reaction Ru(PhEt)* + O* → Ru(cyclo[C(CHCH3)CHCHCHCHCH])* + OH* on Ru(10-11), PhEt: ethylbenzene; harmonic transition-state theory on RPBE//rev-vdW-DF2 (remark: the barrier may be too low, as DFT didn't follow the whole path); log₁₀(k1/s⁻¹), forward step, per site with θ = 1 for each adsorbed reactant, T = 200 °C: 0.7; log₁₀(k1/s⁻¹), forward step, per site with θ = 1 for each adsorbed reactant, T = 300 °C: 2.8; log₁₀(k1/s⁻¹), forward step, per site with θ = 1 for each adsorbed reactant, T = 400 °C: 4.4; log₁₀(k_−1/s⁻¹), reverse step, per site with θ = 1 for each reacting adsorbate, T = 300 °C: 7.6
monoclinic HfO2, Re on the Hf site, μ_tot(q = +1) = 2 μB, μ_tot(q = 0) = 3 μB; HISS (remark: a lower electronic state was found; the host also self-traps holes; from an extrapolated curve; such barriers missed their lab check, and real ones can be far lower); Eb,p (classical, CC diagram, q = 0 before capture): 0.79 eV
gas-phase reaction BCl2(NHMe) → BHCl2 + HN=CH2; r2SCAN-D4//PBE0-D3(BJ) (remark: not checked against measurements); enthalpy change of the reaction at 298 K: 249.5 kJ/mol
TaP [#109], free-standing [110] nanowire (d = 0.41 nm), Ta2P2 per period, 4 atoms in total; RPBE on rescaled r2SCAN geometries (remark: not checked against measurements); energy ΔE above the bulk crystalline phase (T = 0 K): 1.731 eV per atom; excess energy per unit nominal surface area at 0 K: 1.79 J m-2
low-density a-InGaZnO4 model with ρ = 5.24 g·cm⁻³, O atom (bonded to 3 In at 2.15 to 2.17 Å), quenched, defect-free, sample ID 7; DFT (r2SCAN) (remark: such values missed their lab check; a learned potential made the glass); ¹⁷O quadrupolar coupling constant C_Q: 4.98 MHz; asymmetry ηQ of the quadrupole coupling tensor: 0.25
α-Al2O3 [R-3c], interstitial Rh, net spin 1 μB at charge 0 and 0 μB at charge -1; DD-r2SCAN; configuration-coordinate difference ΔQ between the q = 0 and q = -1 equilibrium geometries: 9.76 amu^½ Å; largest atomic displacement between the 0 and -1 charge states: 0.78 Å
gaseous EtCHO, name: propanal; ωB97M-V//ωB97X-D3(BJ); energy change of the cation on relaxation from the neutral geometry: -0.07 eV
clean GaN(0001) surface with gallium adatoms in a (2×2) arrangement, reaction H2(g) → H* + H* (dissociative adsorption; H goes to the Ga adatom and H to the Ga rest atom) at an adatom and the nearest rest atom (bare Ga and bare Ga), lateral cell area of 1.05 nm²; r2SCAN+rVV10; ZPE(TS) − ZPE(adsorbed state): -0.07 eV; ZPE contribution to the saddle-point energy relative to the separated reactants: 0.02 eV; ΔZPE_ads before reaction: 0.10 eV; zero-point energy correction to the reaction energy from the separated reactants to the product: 0.12 eV
gas-phase reaction Cr(triaz)3 → Cr(triaz)2 + triaz, triaz: 1,3-diisopropyltriazenido; a collision-limit estimate on ωB97M(2)//PBE0-D3(BJ) (remark: not checked against measurements); common logarithm of an upper bound on the high-pressure-limit rate constant in s⁻¹ at 200 °C: -11.1; common logarithm of an upper bound on the high-pressure-limit rate constant in s⁻¹ at 300 °C: -5.2; common logarithm of an upper bound on the high-pressure-limit rate constant in s⁻¹ at 400 °C: -1.1
zinc-blende BP, Hf on the B site, off-centre Hf configuration, q = +1, n_def = 1 × 10^20 cm^-3, phonon–electron scattering omitted; PBEsol (partly with r2SCAN force constants) + T-matrix and Boltzmann transport (remark: the same calculation in r2SCAN missed its lab check on dopants that give free carriers; from a small supercell, whose images affect the defect strongly); mean phonon scattering rate at 1.5 THz due solely to defect-induced IFC changes: 0.18 ns⁻¹; mean phonon scattering rate at 2 THz due solely to defect-induced IFC changes: 0.57 ns⁻¹; mean phonon scattering rate at 3 THz due solely to defect-induced IFC changes: 3.3 ns⁻¹; mean phonon scattering rate at 4 THz due solely to defect-induced IFC changes: 13 ns⁻¹; mean phonon scattering rate at 6 THz due solely to defect-induced IFC changes: 210 ns⁻¹; mean phonon scattering rate at 8 THz due solely to defect-induced IFC changes: 150 ns⁻¹
isolated system of one neutral nitrogen atom and one neutral rubidium atom, zero of energy at infinitely separated atoms, lowest electronic state obtained; scalar-relativistic LDA (remark: not checked against measurements); energy relative to the separated atoms at R = 1 Å: 40.91 eV; energy relative to the separated atoms at R = 1.1 Å: 23.78 eV; energy relative to the separated atoms at R = 1.2 Å: 13.77 eV; energy relative to the separated atoms at R = 1.3 Å: 7.932 eV; energy relative to the separated atoms at R = 1.4 Å: 4.504 eV; energy relative to the separated atoms at R = 1.5 Å: 2.482 eV
amorphous In-Ga-Zn-O (In:Ga:Zn = 2:1:3), Zn atom (bonded to 4 O; 2.31 Å from the defect) at interstitial H (charge -1; as H on metal; nearest metals Zn at 1.6 Å, Zn at 1.9 Å, Zn at 2.1 Å, Zn at 2.3 Å and Zn at 3.0 Å); LAK on r2SCAN geometries (remark: such values missed their lab check; a learned potential made the glass; usually not the lowest form at this charge); zinc-67 quadrupolar coupling C_Q: -29.7 MHz
polar orthorhombic (Pca21) ZrO2 with Ga on 3.12% of the cation sites and Nb on 3.12% of the cation sites, stress-free, one quasi-random Zr30GaNbO64 cell; hybrid DFT (HSE06) (remark: not checked against measurements); lattice constant a: 5.273 Å; lattice constant b: 5.045 Å; c lattice parameter: 5.073 Å
the aqueous cleavage of the Si-O bond of SiF2-O in the ring SiF2O(SiH2O) (a cluster model of strained SiO2) by acid hydrolysis with H3O⁺, 3 further explicit waters, etchant at 1 mol/L, associative path; PBE0-D3(BJ)/SMD//B3LYP-D4 (remark: this method missed its lab check; the change with temperature is unreliable; rough, as its top isn't a saddle; probably too high, as the hydronium must stay beside the bond); base-10 logarithm of the per-bond Eyring rate in s⁻¹ at 80 °C and an etchant concentration of 1 mol L⁻¹: 6.3; base-10 logarithm of the per-bond Eyring rate in s⁻¹ at 160 °C and an etchant concentration of 1 mol L⁻¹: 6.0
Pbca-ZrO2 (antipolar orthorhombic polymorph), coherent with the (001) plane of the polar phase at +2% biaxial strain, in its own most stable orientation; DFT (LDA) (remark: not checked against measurements); energy relative to the polar orthorhombic Pca2_1 film: -21.1 meV per formula unit
an extra Al atom in amorphous Al3O3N, mean over cells' lowest sites; r2SCAN+rVV10 on r2SCAN geometries (remark: not checked against measurements; a learned potential made the glass; a charge between them is left out, as it didn't stay on the guest); (+3/+1) charge transition level above the VBM: 2.34 eV
gaseous ZnHF, name: fluorohydridozinc; B2GP-PLYP-D3(BJ)//ωB97X-D3(BJ) (remark: not checked against measurements); IE_v: 12.61 eV; ionization energy (adiabatic): 12.11 eV; adiabatic EA: 0.01 eV; anion vertical detachment energy: 1.01 eV
dissociation of adsorbed MoO2I2 into adsorbed MoO2I and I on C-precovered Mo(110) (8.9 C atoms per nm²), lateral cell area: 1.12 nm²; RPBE//rev-vdW-DF2 (remark: the surface itself rearranges; the layer rearranges into a higher form than its reference, and a lower one may exist; the layer has a lower arrangement that the search missed; may include a further rebuilding of the surface; the products may have a lower form, or attract); ETS − E(separately adsorbed products): 0.02 eV
(101) face of alpha-cristobalite SiO2 carrying 4.9 hydroxyls per square nanometre as single silanols, C atom (in a molecule with no bond to the surface; bonded to 2 H, C and P) of intact adsorbed BuPO3H2, 0.61 nm⁻² coverage; HSE06 ΔSCF on r2SCAN+rVV10 geometries (remark: its lab check passed, but had no case like this); C 1s core-electron binding energy (CEBE) from the adsorbate-free substrate's vacuum level on a scale anchored to one measured line: 290.82 eV
an isolated pair of neutral Zn and As atoms, lowest electronic state found, classical scattering by the repulsive part of the potential, by centre-of-mass energy; scalar-relativistic CCSD(T) (remark: not checked against measurements); diffusion cross section at 100 eV: 3.66 Å²; diffusion cross section at 300 eV: 2.33 Å²
oxygen-vacancy–nitrogen complex near the interface of an amorphous Al2O3 film on amorphous InGaZnO4, 5.1 Å into the a-Al2O3 from interface 2; TASK (remark: one site in one model; includes a wider rearrangement of the stack; an unsure charge correction; the same calculation in HSE06 missed its lab check); trap energy ET − EV for the +4/+2 transition, with respect to the a-InGaZnO4 valence band: 0.92 eV
O vacancy with one H inside, in amorphous GaZnO (cation ratio Ga:Zn = 1:1), H attached to Ga (1.67 Å) and a second Ga (1.79 Å), 2.68 Å from the closest O, charge state q = 0; DFT (r2SCAN) (remark: a learned potential made the glass); net charge on H by Bader partitioning: -0.44 e
Ga(GeH3)Cl⁻ formation by electron attachment to gas-phase Ga(GeH3)Cl2 with loss of a neutral chlorine atom; CCSD(T)//ωB97X-D3(BJ) (remark: not checked against measurements); Eth (thermochemical, 0 K): 1.92 eV
the transition state of the gas-phase reaction NH3 + Si(OCH3)(OSiH3)3 → Si(OH)(OSiH3)3 + CH3NH2, singlet path; second reactant: a molecular model of a methoxy group; surface modeled: silica; ωB97X-D3(BJ); magnitude of ν_imag: 699 cm-1; Hirshfeld charge of the first reactant fragment: 0.24 e